Calculated properties

Y3Ga2 in I4/mcm
functional: r2SCAN
elastic constant (C11): 125 GPa
elastic constant (C12): 27.3 GPa
elastic constant (C13): 34.0 GPa
elastic constant (C33): 139 GPa
elastic constant (C44): 41.4 GPa
elastic constant (C66): 38.0 GPa

Ba-Mg-Cu-Sn compound BaMgCuSn2 in I-4m2
functional: r2SCAN
elastic constant (C11): 86.5 GPa
elastic constant (C12): 26.6 GPa
elastic constant (C13): 31.6 GPa
elastic constant (C33): 83.4 GPa
elastic constant (C44): 30.8 GPa
elastic constant (C66): 26.8 GPa

La-Sc-Pd-Sn compound LaScPd2Sn2 in P-3m1
functional: r2SCAN
elastic constant (C11): 180 GPa
elastic constant (C12): 92.8 GPa
elastic constant (C13): 46.8 GPa
elastic constant (C33): 126 GPa
elastic constant (C44): 37.7 GPa
elastic constant (C14): 11.5 GPa

K4Na2Pd(HIO6)2·8H2O in P-1
functional: r2SCAN
elastic constant (C45): -1.0 GPa
elastic constant (C46): 2.6 GPa
elastic constant (C56): 0.7 GPa

In2SnSe5 in P1
functional: r²SCAN+rVV10
elastic constant (C24): -2.6 GPa
elastic constant (C25): 0.8 GPa
elastic constant (C26): 1.9 GPa
elastic constant (C34): -6.6 GPa
elastic constant (C35): -0.9 GPa
elastic constant (C36): -1.7 GPa

Mo2O4(PO4) in P212121
functional: r²SCAN+U
elastic constant (C44): 72.9 GPa
elastic constant (C66): 81.0 GPa

Sr-Pt-Au compound Sr4Pt2Au in R-3m
functional: r2SCAN
elastic constant (C11): 63.6 GPa
elastic constant (C12): 30.3 GPa
elastic constant (C13): 32.9 GPa
elastic constant (C33): 57.6 GPa
elastic constant (C44): 23.1 GPa
elastic constant (C14): 6.8 GPa

ordered Mg2.5Zn0.5Pd2 in P4/mmm
functional: r2SCAN
elastic constant (C11): 106 GPa
elastic constant (C12): 93.6 GPa
elastic constant (C13): 72.8 GPa
elastic constant (C33): 125 GPa
elastic constant (C44): 62.7 GPa
elastic constant (C66): 62.0 GPa

Sc2MgPd4In in P4/mmm
functional: r2SCAN
elastic constant (C11): 189 GPa
elastic constant (C12): 70.2 GPa
elastic constant (C13): 106 GPa
elastic constant (C33): 155 GPa
elastic constant (C44): 55.0 GPa
elastic constant (C66): 20.0 GPa

MgTi2Ni3 in P4/mmm
functional: r2SCAN
elastic constant (C11): 173 GPa
elastic constant (C12): 108 GPa
elastic constant (C13): 85.1 GPa
elastic constant (C33): 181 GPa
elastic constant (C44): 57.4 GPa
elastic constant (C66): 68.8 GPa

GdNiC2 in Amm2
functional: r2SCAN
elastic constant (C11): 214 GPa
elastic constant (C12): 72.8 GPa
elastic constant (C13): 82.6 GPa
elastic constant (C22): 378 GPa
elastic constant (C23): 149 GPa
elastic constant (C33): 320 GPa

CuO (copper monoxide) in P42/mmc
functional: r2SCAN
elastic constant (C11): 268 GPa
elastic constant (C12): 57.5 GPa
elastic constant (C13): 129 GPa
elastic constant (C33): 409 GPa
elastic constant (C44): 11.1 GPa
elastic constant (C66): 4.4 GPa

Ca-Mg-Pt-Ga compound Ca2Mg3Pt2Ga in Cm
functional: r2SCAN
elastic constant (C44): 42.3 GPa
elastic constant (C55): 24.5 GPa
elastic constant (C66): 30.8 GPa
elastic constant (C15): -2.4 GPa
elastic constant (C25): 3.0 GPa
elastic constant (C35): -3.5 GPa

PdSO4 (palladous sulfate) in P42/m
functional: r2SCAN
elastic constant (C16): 7.6 GPa

ZrAgAl2 in P4/mmm
functional: r2SCAN
elastic constant (C11): 180 GPa
elastic constant (C12): 83.6 GPa
elastic constant (C13): 79.8 GPa
elastic constant (C33): 169 GPa
elastic constant (C44): 79.8 GPa
elastic constant (C66): 76.8 GPa

Tl2BiP2S7 in C2/c
functional: r²SCAN+rVV10
elastic constant (C11): 57.2 GPa
elastic constant (C12): 15.3 GPa
elastic constant (C13): 5.4 GPa
elastic constant (C22): 53.5 GPa
elastic constant (C23): 11.2 GPa
elastic constant (C33): 32.6 GPa

GdAu in Pm-3m
functional: r2SCAN
elastic constant (C11): 129 GPa
elastic constant (C12): 69.7 GPa
elastic constant (C44): 33.0 GPa

barium gold phosphide (BaAu2P4) in Fddd
functional: r2SCAN
elastic constant (C44): 4.6 GPa
elastic constant (C55): 10.4 GPa
elastic constant (C66): 55.1 GPa

C30H30N2O16Y2 in P-1
functional: r²SCAN+rVV10
elastic constant (C24): 3.7 GPa
elastic constant (C25): 0.4 GPa
elastic constant (C26): 10.4 GPa
elastic constant (C34): -2.8 GPa
elastic constant (C35): 2.1 GPa
elastic constant (C36): -11.3 GPa

C12H14O16Zn3 (trizinc dicitrate dihydrate) in P-1
functional: r²SCAN+rVV10
elastic constant (C24): 3.3 GPa
elastic constant (C25): 6.0 GPa
elastic constant (C26): 2.9 GPa
elastic constant (C34): 11.7 GPa
elastic constant (C35): -29.4 GPa
elastic constant (C36): 3.5 GPa

Zr(NH3)F4 in P-1
functional: r²SCAN+rVV10
elastic constant (C44): 30.6 GPa
elastic constant (C55): 16.6 GPa
elastic constant (C66): 29.1 GPa
elastic constant (C14): -1.7 GPa
elastic constant (C15): -0.2 GPa
elastic constant (C16): 6.5 GPa

Ca-Au-Ga compound CaAuGa2 in Cmcm
functional: r2SCAN
elastic constant (C11): 146 GPa
elastic constant (C12): 45.5 GPa
elastic constant (C13): 61.6 GPa
elastic constant (C22): 141 GPa
elastic constant (C23): 36.6 GPa
elastic constant (C33): 116 GPa

manganese iron boride (MnFe3B4) in Pmm2
functional: r2SCAN
elastic constant (C11): 510 GPa
elastic constant (C12): 159 GPa
elastic constant (C13): 123 GPa
elastic constant (C22): 390 GPa
elastic constant (C23): 125 GPa
elastic constant (C33): 470 GPa

Ti-Ir-Bi compound Ti6IrBi2 in P-62m
functional: r2SCAN
elastic constant (C11): 172 GPa
elastic constant (C12): 106 GPa
elastic constant (C13): 69.8 GPa
elastic constant (C33): 150 GPa
elastic constant (C44): 64.4 GPa